First-principles data

DFT (r2SCAN) predicts that a neutral iron vacancy in calcium iron silicide CaFe2Si2 (I4/mmm) (supercell size: 25 atoms, reference: pure elements) has a formation energy of 1.8 eV.

v2-sregTM predicts that the (10-10) surface of TiPdGe (P63mc) (10.9 Å film) has a density of states within about 0.2 eV of the Fermi level of 0.760 states/eV per atom.

rVV10 predicts that a neutral tin vacancy (next to 2 S and 4 Se) in ordered SnS0.75Se0.75Te0.5 (Pm) (24-atom supercell) has a density of states within about 0.4 eV of the Fermi level of 0.318 states/eV per atom.

HSEsol+SOC predicts that the (010) face of lead zinc sulfide Pb3Zn2S5 (C2/m) (film thickness 4.1 Å) has an electron affinity of 3.7 eV.

GW (G0W0@r2SCAN) predicts that ordered MoS0.5SeTe0.5 (P3m1) has a calculated widest gap near the Fermi level of 0.891 eV and a calculated gap between filled and empty levels of 0.891 eV.

r2SCAN+SOC gives Cu2InSe2S (Cc) (remark: doubtful: it includes the strain energy of another functional's geometry) a formation energy of -0.5 eV per atom.

DFT (PBEsol) predicts that Nb substituting for Mo in Mo6GaSi (Pm-3) (1 in 24) has a density of states within about 0.4 eV of the Fermi level of 0.455 states/eV per atom.

r2SCAN+rVV10 predicts that the (100) face of La-Ni-Cu compound La3Ni7Cu2 (C2/m) (film thickness 8.2 Å) has a density of states within about 0.2 eV of the Fermi level of 0.625 states/eV per atom.